Computed values

Calculations on the band of the symmetric N-H stretch of NH2 bonded to Hf (one mode per cell) at the reacting site after the step O-HfBr3* + NH3 → O-HfBr2(NH2)* + HBr (earlier: HfBr4 binds at O-H and loses Br as HBr) on α-cristobalite SiO2(101) with 4.9 single silanols per nm² (1.6 nm² cell) with GGA-PBEsol (remark: not checked against measurements; another conformer than in r2SCAN+rVV10; the product may have lower forms) yield an infrared band strength per cell for out-of-plane polarisation of 1.0 km/mol.